Calculated properties

According to HSE06-D3//r2SCAN+rVV10, SiCl4 adsorption on Si(100)-2×1 with a single F on each atom of every dimer (not dissociated, surface concentration 0.85E14 cm-2) (remark: not checked against measurements) has an adsorption energy (negative if bound) of -0.36 eV. According to r2SCAN+rVV10, CF4 adsorbate on a hydroxylated monoclinic HfO2(-111) surface with terminal and bridging OH coverages of 2.3 and 2.3 per nm², respectively (not dissociated, surface concentration 0.76E14 cm-2) (remark: not checked against measurements) has an adsorption energy (negative if bound) of -0.42 eV. At the rev-vdW-DF2//r2SCAN+rVV10 level, Ru(EtCp)2 adsorbed on amorphous Si3N4 with 4.3 NH2 and 4.3 NH per nm² (coverage 0.86 per nm², intact) (remark: not checked against measurements; one small patch, and a learned potential made the glass; the surface is metastable, as it has a lower form) shows an adsorption energy (negative if bound) of -0.81 eV. According to RPBE//rev-vdW-DF2, MoCl4 adsorbed on Mo(110) with an Si precoverage of 10.7 nm⁻² (simulation cell of 1.12 nm² in the surface plane) (remark: the same calculation in rev-vdW-DF2 missed its lab check on clean surfaces) has an adsorption energy E_ads (negative = bound) of -0.78 eV. According to RPBE-D3//r2SCAN+rVV10, SiH2(NHtBu)2 adsorbed on α-quartz SiO2(0001) with 9.7 geminal silanols per nm² (not dissociated, surface concentration 0.70E14 cm-2) (remark: the same calculation in r2SCAN+rVV10 missed its lab check) has an adsorption energy (negative if bound) of -0.79 eV. At the rev-vdW-DF2 level, Ni(EtCp)2 adsorbed on Ni-terminated δ-Ni2Si(100) (axes b < a < c) precovered with 22.9 Ni per nm² (simulation cell of 1.57 nm² in the surface plane) (remark: this method missed its lab check on clean surfaces) shows an adsorption energy E_ads (negative = bound) of -2.48 eV and an adsorption energy relative to that on the clean surface (positive = destabilized) of -0.38 eV. According to r2SCAN+rVV10//rev-vdW-DF2, RuCp2 adsorbed on Ru(10-15) (remark: the same calculation in rev-vdW-DF2 missed its lab check; some starts fell apart, so it may be short-lived) has an adsorption energy E_ads (negative = bound) of -3.81 eV and a formation energy relative to Ru(s), CH4(g) and H2(g) of 9.55 eV. At the optB88-vdW//rev-vdW-DF2 level, SiH3CH3 adsorbed on Ni/Si-terminated NiSi(010) (axes b < a < c) (remark: the same calculation in rev-vdW-DF2 missed its lab check) shows an adsorption energy E_ads (negative = bound) of -0.79 eV and an energy of formation from CH4(g), SiH4(g) and H2(g) of -0.54 eV.